formula  space group  case  functional  remark  result
Au2GaSb  I-42d  (110) surface, d_slab = 8.0 Å  DFT (LDA)  -  DOS near EF (about ±0.2 eV) 0.440 states/eV per atom
Ga2SiSe  I-42d  (110) surface, d_slab = 6.0 Å  optPBE-vdW  -  IP 5.18 eV
Sr2Au2Sb  P4/mbm  -  HSEsol+SOC  -  computed band gap Eg 0.00 eV
vanadium monosulfide  P-6m2  (11-20) surface, d_slab = 6.2 Å  DFT (LDA)  doubtful: it includes the strain energy of another functional's geometry  surface energy per unit area 1.88 J/m^2
Sr2Sn2Se3S  Cm  -  r²SCAN-L  -  computed band gap Eg 0.56 eV
B2Al3In3Sb4As4  C2  -  DFT (r2SCAN)  -  volume per atom 25.2 A^3/atom
KIO2F2  Pca21  Zr substituting for I, 1 in 4  hybrid DFT (HSE06)  doubtful: the cell isn't fully relaxed  computed maximum bandgap in the neighbourhood of the Fermi energy 2.883 eV; computed gap between the highest occupied and lowest unoccupied levels 1.349 eV; net spin magnetisation per cell 1 Bohr magnetons; maximum local spin moment 0.287 Bohr magnetons
TaMnPt2  I4/mmm  (100) surface, 3.9 Å film  DFT-PBEsol  doubtful  DOS near EF (about ±0.2 eV) 0.955 states/eV per atom